- Ca2Ge3O8 in C2/m: r²SCAN net magnetization 0.00 Bohr magnetons per atom
- chalcopyrite ZnGeSb2, (213)-oriented surface: PBEsol γ_surf 0.62 J m-2
- cubic spinel CoFe2O4: r²SCAN ρ_calc 5.29 g/cm^3, formation energy ΔEcp relative to the most competing phases 47 meV per atom, atomization energy per atom 5.15 eV per atom, density of states at the Fermi level 0.27 per eV per atom [lab value: density 5.29 g/cm³ (spinel, X-ray density)]
- cubic Ca4TeS3 in Pm-3m, temperature: 300, grain: 20, mass of: Te, mass: 79.0: Boltzmann equation in r2SCAN, with Te's mass set to 79 direction-averaged κL (20 nm grains, 300 K, r²SCAN phonon BTE, one element's mass changed) 2.61 W/(m K)
- LiGe2N3 in Cmc21: Boltzmann equation in r2SCAN off-diagonal share of the lattice thermal conductivity at 300 K from r2SCAN Boltzmann transport 0.35 %, ratio of largest to smallest principal lattice thermal conductivity at 300 K from the phonon Boltzmann equation at the r²SCAN level 1.47, smallest principal value of the lattice thermal conductivity tensor at 300 K calculated with the r²SCAN functional 42.1 W/(m K), average phonon linewidth-to-frequency ratio at 300 K from the Boltzmann transport equation with r2SCAN 0.44 %, directionally averaged lattice thermal conductivity κL at 300 K from the r2SCAN phonon BTE 52.50 W/(m K)
- orthorhombic AgMg2AlS4 in Pmn21: HSE06 calculated minimum direct band gap 3.91 eV
- LaInO in P4/nmm: HSE06 ΔEf -2.13 eV per atom
- orthorhombic MoTe2, non-spin-polarized: r²SCAN ρ_calc 7.04 g/cm^3, atomization energy per atom 3.68 eV per atom, density of states at the Fermi level 0.163 per eV per atom [lab value: MoTe2 (P63/mmc): density 7.7 g/cm³, cohesive energy 4.05 eV per atom (heats of formation)]
- rhombohedral ZnInAsSe in R3m: derived from AMSET without the carriers' screening of phonons (r2SCAN's bands fitted to HSE06's, with spin-orbit coupling), and from the phonons' Boltzmann equation (r2SCAN+rVV10) figure of merit zT at 600 K and optimal hole doping, with κl scaled from its 300 K value 0.121
- full-Heusler Rh2MnSn: r²SCAN bulk modulus K 187 GPa
- tetragonal EuMoO4 in I41/a: r2SCAN+U+rVV10 ΔEf -2.68 eV per atom
- Co2SiO4 in Pnma: r²SCAN (remark: the magnetic order is undecided) largest atomic magnetic moment 2.58 μ_B, spontaneous magnetization 0.00 T, energy by which FM order is favored over the best competing order -22 meV per magnetic atom [lab value: ordered moment 3.87 μB (single crystal, for Co, 2.5 K, Co1 (4a) site, neutron diffraction)]
- tetragonal LiZn2AlSe4 in I-42m: HSE06 ΔEf -1.05 eV per atom
- Dy6TlSi2 in Immm: r²SCAN (remark: 4f moments left out) largest atomic magnetic moment 0.05 μ_B, spontaneous magnetization 0.02 T, magnitude of the spin polarisation of the Fermi-level density of states 5 %
- orthorhombic BaAg2GeS4 in I222: r2SCAN+rVV10 bulk modulus K 48 GPa
- orthorhombic La3Pd7Ge4 in Immm: r²SCAN redness minus yellowness (a* − b*) 0.5
- monoclinic HgZn2Te3 in Cc: HSE06 calculated minimum direct band gap 1.36 eV
- double perovskite Ba2NiWO6: r2SCAN, quasi-harmonic to first order αV/3 at 300 K (r2SCAN) 10.4 ×10⁻⁶ K⁻¹, average linear thermal expansion coefficient from 300 to 1000 K calculated with r2SCAN 11.6 ×10⁻⁶ K⁻¹, r2SCAN Grüneisen parameter γ at 300 K 1.75, thermal pressure coefficient αK_T at 300 K calculated with r²SCAN 4.43 MPa/K
- rhombohedral Nb6MoRu in R-3m, (11-20)-oriented surface: r2SCAN+rVV10 electron work function 4.52 eV
- hexagonal Ba5Pa3O12 in P-62m: r²SCAN (remark: the magnetic order is undecided) largest atomic magnetic moment 0.24 μ_B, spontaneous magnetization 0.03 T, magnitude of the spin polarisation of the Fermi-level density of states 100 %, energy by which FM order is favored over the best competing order 0.0 meV per magnetic atom
- orthorhombic Ir2SnSi in Pmmn: r²SCAN ρ_calc 13.15 g/cm^3, formation energy ΔEcp relative to the most competing phases 2 meV per atom, atomization energy per atom 6.08 eV per atom, density of states at the Fermi level 0.25 per eV per atom
- orthorhombic Tb6CoTe2 in Pmc21: r2SCAN+rVV10 ρ_calc 8.92 g/cm^3, formation energy ΔEcp relative to the most competing phases 3 meV per atom, density of states at the Fermi level 0.68 per eV per atom
- orthorhombic SrCa3O4 in Cmmm, carriers: electrons: a thermal average over PBEsol's bands (fitted to HSE06's) electron conductivity effective mass (HSE06) 0.598 m0
- CsCu3TiSe4 in P21/m: DD-r2SCANH with spin-orbit coupling calculated band-gap energy 2.45 eV